| crystal | symmetry | case | theory | remark | ionization potential [eV] |
|---|---|---|---|---|---|
| Ge6SnSe8 | - | neutral Se vacancy (next to 2 Ge and 1 Sn) in a sheet, 30-atom cell | LDA | - | 5.4 |
| InBiS2 | #11 | (010)-oriented surface, 11.1 Å film | r2SCAN+SOC | - | 5.4 |
| MgLa2PtO6 | #14 | (010)-oriented surface, 8.5 Å film | r2SCAN+D3(BJ)-ATM | - | 5.4 |
| Cs2K2HgSb2 | #166 | (11-20)-oriented surface, 6.1 Å film | HISS | - | 2.7 |
| MgCdSSe | #31 | (100)-oriented surface, 10.4 Å film | sX-LDA | - | 6.7 |
| CaZnP | C2/m | (110) surface, 3.7 Å film | AM05 | - | 3.5 |
| Cd2CuP2O8 | P-1 | (001) surface, 13.0 Å film | r2SCAN+D3(BJ)-ATM | - | 6.6 |
| MgZrN2 | #141 | (101)-oriented surface, 4.0 Å film | HSE06 | doubtful | 4.8 |
| magnesium selenate (MgSeO4) | #82 | (100)-oriented surface, 10.8 Å film | r²SCAN | - | 8.9 |
| ScInAl2N4 | #156 | (11-20)-oriented surface, 6.6 Å film | PBEsol | - | 4.9 |
| Sc4GeTe4 | #12 | (110)-oriented surface, 7.6 Å film | r²SCAN | - | 4.8 |
| BeHg4Te5 | - | (010)-oriented film, about 9 Å thick (on the ordered crystal's own axes) | WC | - | 4.9 |
| ordered Cd0.8Hg0.2Te | #8 | (010)-oriented surface, 4.6 Å film | r²SCAN | - | 5.5 |
| Y2ScAlN4 | #12 | (010)-oriented surface, 8.1 Å film | r²SCAN | - | 3.1 |
| WAlN2 | #156 | (11-20)-oriented surface, 6.0 Å film | HSE06 | - | 4.0 |
| tetragonal double perovskite Cs2AgAuCl6 | - | (100)-oriented surface, 14.4 Å film | HISS+SOC | - | 7.4 |
| CuAsSe2 | - | (100)-oriented film, about 8 Å thick (on the ordered crystal's own axes), with Bi for the outermost As | MS0 | - | 4.4 |
| cadmium iodide (CdI2) | - | Br substitutional on I in a sheet, 1 in 24 | LDA | - | 6.4 |
| H2P2ZrO6 | - | two-dimensional (2D) nanosheet | r²SCAN | - | 6.9 |
| Zn3SSeTe | #44 | (100)-oriented surface, 8.1 Å film | HSE06@PBE | - | 5.9 |
| Fr2Na3I5 | C2/m | (010) surface, 4.9 Å film | HSE06 | - | 5.9 |
| CaSn2Te3 | #164 | (11-20)-oriented surface, 6.7 Å film | SOGGA | - | 4.2 |
| In2Ga6Se7S | Cm | sheet, 2 layers | PBEsol+D3(BJ) | doubtful | 5.3 |
| SrCa2Te3 | #164 | (10-10)-oriented surface, 11.8 Å film | PBEsol | - | 3.7 |
| Hf4ZrS8Te2 | - | neutral S monovacancy (site 2 of 4) in a sheet, 30-atom cell | HSE06 | - | 5.1 |
| tetragonal sodium borohydride | #137 | (110)-oriented surface, 9.0 Å film | vdW-DF-C09 | - | 7.1 |
| zinc metatitanate (ZnTiO3) | #2 | (001)-oriented surface, 10.0 Å film | r²SCAN | - | 7.6 |
| RbCrVCl6 | - | (11-20)-oriented film, about 9 Å thick, with F for the outermost Cl | r²SCAN | doubtful: the cells may differ in a second way, such as a distortion that only some of them made, so their differences needn't come from the stated change | 4.5 |
| BeCN2 | #122 | (110)-oriented surface, 5.4 Å film | HSEsol | - | 7.4 |
| Ga3NPAs | #44 | (010)-oriented surface, 5.5 Å film | mBEEF | - | 5.0 |
| BaRhO6I | #149 | (11-20)-oriented surface, 10.5 Å film | LDA | - | 5.4 |
| Be2Zn3SSe4 | #119 | (100)-oriented surface, 7.6 Å film | PBEsol | - | 5.6 |